Simulation summary

With PBEsol, we obtain for TiNb2B6 [R-3m] an E_f of -0.92 eV per atom.
Calculations on Al4In3P3As4 [R3m, No. 160] with PBEsol yield a compression modulus of 69 GPa.
With optB86b-vdW, we obtain for V3ZrB4 [Pmm2, No. 25] (lattice parameters set to ZrTa3B4 values) a DOS within ~0.2 eV of E_F of 0.458 states/eV per atom.
Calculations on MgGePAs [R3m, No. 160] with PET-OMat-S (machine-learned potential) yield a lowest optical-branch frequency at the BZ center (negative for an imaginary mode) of 70.34 cm⁻¹.